Computed values

With PET-OMat-S (machine-learned potential), we obtain for TiAlCo2 (space group P4/mmm) a max. Γ phonon freq. (computed cell) of 353.3 1/cm and a ΔH_mix relative to TiCo (Pm-3m) and AlCo (Pm-3m) of -47.86 meV per atom.